Simulation summary

Crystal; Case; Method; Remark; Result
the reaction Ir(EtCp)(chd)* → Ir(EtCp)* + chd* on Ir(111) precovered with 5.6 CO per nm²; 1.61 nm² cell, chd: 1,3-cyclohexadiene; harmonic transition-state theory on optB88-vdW//rev-vdW-DF2; "the same calculation in rev-vdW-DF2 missed its lab check on clean surfaces' barriers; the barrier may be too high, as the path starts above the reactants' lowest state; DFT didn't follow the whole path; may be too fast, as any rise to the separated fragments isn't counted"; "log10(k1/s⁻¹), forward step, T = 200 °C -1.6; log10(k1/s⁻¹), forward step, T = 300 °C 0.9; log10(k1/s⁻¹), forward step, T = 400 °C 2.7"
the reaction RuOF4* → RuOF3* + F* on Ru(0001) precovered with 23.6 B per nm²; 1.02 nm² cell; harmonic transition-state theory on r2SCAN+rVV10//rev-vdW-DF2; "the same calculation in rev-vdW-DF2 missed its lab check on clean surfaces' barriers; it may split as it lands; the layer has a lower arrangement that the search missed; the search may have missed a lower arrangement of the layer; may be too fast, as any rise to the separated fragments isn't counted"; "log10(k1/s⁻¹), forward step, T = 200 °C 7.1; log10(k1/s⁻¹), forward step, T = 300 °C 8.0; log10(k1/s⁻¹), forward step, T = 400 °C 8.7"
transfer of a CH3CH(CH2)CH3 ligand from adsorbed Al(CH3CH(CH2)CH3)2(EtCp) to the Al-terminated NiAl(100) surface, leaving Al(CH3CH(CH2)CH3)(EtCp)*; -; harmonic transition-state theory on rev-vdW-DF2; "this method missed its lab check on barriers; a bond is so stretched that an adsorbate may be little more than its pieces; an adsorbate's ring lies on the surface, and has nearly left its metal; no saddle was found on the path"; "log10(k1/s⁻¹), forward step, T = 200 °C 12.7; log10(k1/s⁻¹), forward step, T = 300 °C 12.9; log10(k1/s⁻¹), forward step, T = 400 °C 13.0"
conversion of adsorbed Rh(CH2CHCH2)(CO)2 and adsorbed hydrogen into adsorbed Rh(CO)2 and adsorbed CH3CHCH2 on Rh(100); -; harmonic transition-state theory on RPBE//rev-vdW-DF2; "the saddle is only one stage's, and another may be higher; DFT didn't follow the whole path"; "log10(kf/s⁻¹) at 200 °C, per site at unit coverages 6.2; log10(kf/s⁻¹) at 300 °C, per site at unit coverages 7.5; log10(kf/s⁻¹) at 400 °C, per site at unit coverages 8.4; log10 kb (s⁻¹ per site, unit coverages) at 300 °C 5.3"
adsorbed cyclo[CH(SiH)CHCHCHCH] → adsorbed cyclopentadienyl + adsorbed SiH on TiSi2(131) in the C54 structure, Si/Ti-terminated, axes a < b < c; -; harmonic transition-state theory on optB88-vdW//rev-vdW-DF2; the same calculation in rev-vdW-DF2 missed its lab check on barriers; "log10(k1/s⁻¹), forward step, T = 200 °C 10.5; log10(k1/s⁻¹), forward step, T = 300 °C 10.7; log10(k1/s⁻¹), forward step, T = 400 °C 10.9; log10 kb (s⁻¹ per site, unit coverages) at 300 °C 1.7"
the reaction Ru(dmbd)(CO)3* → Ru(CH3C(CH)C(CH2)CH3)(CO)3* + H* on Al/Ru-terminated RuAl(110); dmbd: 2,3-dimethylbutadiene; harmonic transition-state theory on RPBE//rev-vdW-DF2; -; "log10(k1/s⁻¹), forward step, T = 200 °C 11.0; log10(k1/s⁻¹), forward step, T = 300 °C 11.4; log10(k1/s⁻¹), forward step, T = 400 °C 11.7; log10 kb (s⁻¹ per site, unit coverages) at 300 °C 1.3; base-10 logarithm of the reactive sticking coefficient at 300 °C -5.1"
dissociation of adsorbed Si3H8 into adsorbed SiH3SiHSiH3 and adsorbed H on the Si-terminated (011) surface of IrSi (b < a < c setting) precovered with 7.6 Si per nm²; 1.57 nm² cell; harmonic transition-state theory on rev-vdW-DF2; this method missed its lab check on clean surfaces' barriers; "log10(k1/s⁻¹), forward step, T = 200 °C 11.1; log10(k1/s⁻¹), forward step, T = 300 °C 11.2; log10(k1/s⁻¹), forward step, T = 400 °C 11.3; log10 kb (s⁻¹ per site, unit coverages) at 300 °C 2.1; base-10 logarithm of the reactive sticking coefficient at 300 °C -0.7"
reaction SiH3CH3* → CH3* + SiH3* on Si-terminated tetragonal MoSi2(112) precovered with 6.5 CH3 per nm²; 1.24 nm² cell; harmonic transition-state theory on RPBE//rev-vdW-DF2; "the surface itself rearranges; the layer rearranges into a lower form than its reference; the layer has a lower arrangement that the search missed; the barrier may be far too high, as the path may not begin at the reactant's lowest pose; counts from the reactant's rearranged layer; the top may be too high, as its layer is in a higher form than the reactant's; may include a further rebuilding of the surface; the reactant is unbound in this method, so this means little"; "log10(k1/s⁻¹), forward step, T = 200 °C -31.6; log10(k1/s⁻¹), forward step, T = 300 °C -24.2; log10(k1/s⁻¹), forward step, T = 400 °C -19.1"
splitting of the cyclic adsorbate CH2CHCHCHCHCH into adsorbed C6H6 and one hydrogen adatom on the (111) face of platinum; -; harmonic transition-state theory on optB88-vdW//rev-vdW-DF2; the same calculation in rev-vdW-DF2 missed its lab check on barriers; "log10(k1/s⁻¹), forward step, T = 200 °C 6.1; log10(k1/s⁻¹), forward step, T = 300 °C 7.4; log10(k1/s⁻¹), forward step, T = 400 °C 8.4; log10 kb (s⁻¹ per site, unit coverages) at 300 °C 3.7"
the reaction CH3CH(CH3)NH2* → CH3CH(CH3)NH* + H* on Al/Cu-terminated η2-CuAl(001) (axes b < c < a); -; harmonic transition-state theory on RPBE//rev-vdW-DF2; -; "log10(k1/s⁻¹), forward step, T = 200 °C 3.5; log10(k1/s⁻¹), forward step, T = 300 °C 5.2; log10(k1/s⁻¹), forward step, T = 400 °C 6.4; log10 kb (s⁻¹ per site, unit coverages) at 300 °C 3.0; base-10 logarithm of the reactive sticking coefficient at 300 °C -6.3"
reaction MoH2(EtCp)2* → MoH2(EtCp)* + (EtCp)* on Mo(110) precovered with 9.1 O per nm²; 1.75 nm² cell; harmonic transition-state theory on r2SCAN+rVV10//rev-vdW-DF2; "the same calculation in rev-vdW-DF2 missed its lab check on clean surfaces' barriers; an adsorbate's ring lies on the surface, and has nearly left its metal; may be too fast, as any rise to the separated fragments isn't counted"; "log10(k1/s⁻¹), forward step, T = 200 °C 9.7; log10(k1/s⁻¹), forward step, T = 300 °C 10.1; log10(k1/s⁻¹), forward step, T = 400 °C 10.5"
the reaction Hf(NH2)I4* → HfI4* + NH2* on Hf/N-terminated HfN(100); -; harmonic transition-state theory on r2SCAN+rVV10//rev-vdW-DF2; the same calculation in rev-vdW-DF2 missed its lab check on barriers; "log10(k1/s⁻¹), forward step, T = 200 °C 1.1; log10(k1/s⁻¹), forward step, T = 300 °C 3.2; log10(k1/s⁻¹), forward step, T = 400 °C 4.6; log10 kb (s⁻¹ per site, unit coverages) at 300 °C 2.4"
reaction CO* → C* + O* on Si-terminated TaSi2(10-12) precovered with 5.9 O per nm²; 1.53 nm² cell; harmonic transition-state theory on optB88-vdW//rev-vdW-DF2; "the same calculation in rev-vdW-DF2 missed its lab check on clean surfaces' barriers; the surface itself rearranges; the barrier may be too high, as the path starts above the reactants' lowest state"; "log10(k1/s⁻¹), forward step, T = 200 °C -1.9; log10(k1/s⁻¹), forward step, T = 300 °C 0.5; log10(k1/s⁻¹), forward step, T = 400 °C 2.2; log10 kb (s⁻¹ per site, unit coverages) at 300 °C -12.8"
the reaction CH* → C* + H* on Al/Cu-terminated θ-CuAl2(101); -; harmonic transition-state theory on r2SCAN+rVV10//rev-vdW-DF2; the same calculation in rev-vdW-DF2 missed its lab check on barriers; "log10(k1/s⁻¹), forward step, T = 200 °C -0.7; log10(k1/s⁻¹), forward step, T = 300 °C 1.8; log10(k1/s⁻¹), forward step, T = 400 °C 3.5"
SiHI3* → SiHI2* + I* over Ni-terminated δ-Ni2Si(100) (axes b < a < c) in the presence of 15.3 Si per nm²; 1.05 nm² cell; harmonic transition-state theory on RPBE//rev-vdW-DF2; the reactant is unbound in this method, so this means little; "log10(k1/s⁻¹), forward step, T = 200 °C 9.8; log10(k1/s⁻¹), forward step, T = 300 °C 10.2; log10(k1/s⁻¹), forward step, T = 400 °C 10.6"
reaction [CH3][N]1[SiH2]2[N]([CH3])[C]12[CH3]* → [CH3][N]1[SiH]2[N]([CH3])[C]12[CH3]* + H* on Ni/Si-terminated NiSi(010) (axes b < a < c); -; harmonic transition-state theory on r2SCAN+rVV10//rev-vdW-DF2; "the same calculation in rev-vdW-DF2 missed its lab check on barriers; a bond is so stretched that an adsorbate may be little more than its pieces"; "log10(k1/s⁻¹), forward step, T = 200 °C 11.3; log10(k1/s⁻¹), forward step, T = 300 °C 11.7; log10(k1/s⁻¹), forward step, T = 400 °C 12.0"
reaction Co(iPr-amd)2* → Co(CH3CH(CH2)NC(CH3)NCH(CH3)CH3)(iPr-amd)* + H* on Co/Si-terminated CoSi(100) precovered with 14.1 Si per nm²; 1.56 nm² cell, iPr-amd: N,N'-diisopropylacetamidinate; harmonic transition-state theory on RPBE//rev-vdW-DF2; "the surface itself rearranges; DFT didn't follow the whole path; may be too fast, as any rise to the separated fragments isn't counted; may be bound too weakly, as this method favours another spin; the reactant is unbound in this method, so this means little"; "log10(k1/s⁻¹), forward step, T = 200 °C -9.7; log10(k1/s⁻¹), forward step, T = 300 °C -5.8; log10(k1/s⁻¹), forward step, T = 400 °C -3.0"
surface reaction cyclo[CH(CH3)CH2N(CH3)2SiHO](ads) → SiHN(CH2CH(CH3)(O))(CH3)2(ads) on Ni(111); -; harmonic transition-state theory on rev-vdW-DF2; this method missed its lab check on barriers; "log10(k1/s⁻¹), forward step, T = 200 °C -1.5; log10(k1/s⁻¹), forward step, T = 300 °C 0.9; log10(k1/s⁻¹), forward step, T = 400 °C 2.6; log10(k_−1/s⁻¹), reverse step, T = 300 °C 9.6"
acac loss from adsorbed SiH2OC(CH3)(CHC(CH3)(O)), giving acac* + SiH2*, on Co/Si-terminated CoSi2(110); acac: acetylacetonate; harmonic transition-state theory on optB88-vdW//rev-vdW-DF2; the same calculation in rev-vdW-DF2 missed its lab check on barriers; "log10(k1/s⁻¹), forward step, T = 200 °C 5.3; log10(k1/s⁻¹), forward step, T = 300 °C 6.8; log10(k1/s⁻¹), forward step, T = 400 °C 7.9; log10 kb (s⁻¹ per site, unit coverages) at 300 °C 8.2"